Computed values

Task: estimate the G0W0 from r²SCAN + r²SCAN+rVV10 relaxation energies result for phosphorus at the aluminum position (P$_{Al}$) in GaAlSb$_2$ (P$\bar{4}$m2) (atomically ordered alloy) (remark: spin-orbit coupling matters here, and is left out; not converged with the cell's size; not checked against measurements).
Answer: (2+/1+) charge transition level above the VBM 0.36 eV and (1+/0) charge transition level above the VBM 0.74 eV

Task: estimate the HSE06 result for the oxygen-hydrogen pair (O$_{C}$–H$_{i}$) in 4H-SiC (quasi-cubic (k) C site, total magnetic moment 1 μB for q = 0 and 0 μB for q = -1, metastable configuration for q = 0) (remark: one vibration describes it poorly; from an extrapolated curve; such barriers missed their lab check, and real ones can be far lower).
Answer: Marcus electron-capture barrier, q = 0 0.17 eV and Marcus barrier height for hole trapping at the defect with charge -1 0.69 eV

Task: estimate the PBEsol on rescaled r²SCAN geometries result for an isolated [110] nanowire with a diameter of 1.46 nm, made of PtAl$_2$ (Fm$\bar{3}$m) (wire stoichiometry Al$_{27}$Pt$_{14}$, 41 atoms in the 1D unit cell) (remark: this method missed its lab check on elements' work functions).
Answer: work function 4.30 eV

Task: estimate the RPBE on r²SCAN geometries result for an Hf atom dissolved interstitially in amorphous W$_4$N (largest interstitial voids as initial sites, relaxed, arithmetic mean over sites) (remark: not checked against measurements; a learned potential made the glass; the glass settled further at some sites).
Answer: heat of solution relative to bulk Hf -0.03 eV

Task: estimate the HSE06 ΔSCF on r²SCAN+rVV10 geometries result for a Cl atom (bonded to Mo, and to Ti of the surface; Cl-Mo 2.86 Å, Cl-surface Ti 2.39 Å) of intact adsorbed MoOCl4 on pristine (101) facet of anatase TiO$_2$ (adsorbate coverage of 0.86 per nm²) (remark: not checked against measurements; partly dissociated, with a bond stretched by over 18%; at best metastable, as a reacted form is lower).
Answer: Cl 2p3/2 binding energy shift relative to Cl bonded to Mo in gas-phase MoOCl$_4$ -2.42 eV

Q: What does rev-vdW-DF2 give for S(ads) on the Si-terminated (011) face of IrSi (axis convention b < a < c, θ(S) = 1.3 nm⁻², most favourable site)?
A: The wavenumber ν̃ of the lowest of three localised sulfur vibrations in a static lattice is 213 cm-1, the S vibrational frequency (second highest of three modes, frozen lattice) is 231 cm-1 and the frozen-host frequency of the hardest of the three vibrational modes of the sulfur atom is 342 cm-1.

Task: estimate the PBE0-D3(BJ) on r²SCAN+rVV10 geometries result for the reaction Ga-O + HBr → Ga-Br + H-O of one molecule with one Ga-O bond in InGaZnO$_4$ with an amorphous structure (single site picked for low TS energy, d(Ga–O) = 1.87 Å, attacked Ga coordination 5 O, leaving O coordination 2 Ga + 1 Zn, angles to the bond at that O = 115°, 123°) (remark: a learned potential made the glass).
Answer: theoretical Γ-point band gap of the cell before the molecule is introduced 3.34 eV

Q: What does r²SCAN+rVV10 give for atomic N adsorbed on hydroxylated MgO(111), with 13.1 bridging OH per nm² (1.09 adsorbates per nm²) (remark: not checked against measurements; at best metastable, as a reacted form is lower in r2SCAN+rVV10)?
A: The electronic adsorption energy ΔE$_{ads}$, exothermic negative is -0.11 eV and the adsorption energy relative to ½ N$_2$ is 4.68 eV.

Q: What does LDA give for charge-compensated La-doped tetragonal ZrO$_2$ (P42/nmc) with La on 6.25% of cation sites and vacancies on 1.56% of O sites (ε$_{xx}$ = ε$_{yy}$ = +1% referred to the polar phase's (111) plane, this phase's own lowest-energy orientation, one SQS realization, Zr$_{30}$La$_2$O$_{63}$) (remark: the same calculation in r2SCAN+rVV10 missed its lab check)?
A: The energy referenced to the polar Pca21 film is -12.1 meV per formula unit.

Task: estimate the transition-state theory on rev-vdW-DF2//r²SCAN+rVV10 result for the reaction O-H* + O-GeBr3* → (O)2GeBr2* + HBr (later ligand exchange; following O-H* + GeBr4 → O-GeBr3* + HBr; the grafted Ge is bonded to one O of the surface) on amorphous SiO2 with 4.1 OH per nm² (1.45 nm² cell) (remark: r2SCAN+rVV10 missed its lab check on barriers; one patch of a glass that a learned potential made).
Answer: barrier-crossing rate constant at 100 °C expressed as log10(k/s⁻¹) -1.7, barrier-crossing rate constant at 200 °C expressed as log10(k/s⁻¹) 1.2, barrier-crossing rate constant at 300 °C expressed as log10(k/s⁻¹) 3.0 and barrier-crossing rate constant at 400 °C expressed as log10(k/s⁻¹) 4.3

Q: What does harmonic transition-state theory on optB88-vdW//rev-vdW-DF2 give for Ir(C$_2$H$_4$)* dissociation into Ir* and C$_2$H$_4$* on N-precovered Ir(111) (5.8 N/nm²) (periodic surface cell of 1.03 square nanometres) (remark: the same calculation in rev-vdW-DF2 missed its lab check on clean surfaces' barriers; the surface itself rearranges; only an estimate, as no saddle converged)?
A: The log₁₀ of the forward rate constant k$_f$ (s⁻¹) at 200 °C is -9.1, the log₁₀ of the forward rate constant k$_f$ (s⁻¹) at 300 °C is -5.5, the log₁₀ of the forward rate constant k$_f$ (s⁻¹) at 400 °C is -2.9 and the log10 k$_b$ (s⁻¹ per site, unit coverages) at 300 °C is 0.9.

Q: What does rev-vdW-DF2//r²SCAN+rVV10 give for the reaction O(surface) + 2 HCl(g) → 2 Cl(surface) + H2O(g) on initially clean monoclinic WO$_3$(001) with 2.8 × 10¹⁴ O atoms per cm² replaced, each by 2 Cl atoms (in-plane supercell area: 1.08 nm2) (remark: not checked against measurements)?
A: The average reaction energy from zero to this coverage is -0.50 eV and the mean ΔE$_{rxn}$ from 1.8 nm⁻² up to this coverage is -0.52 eV.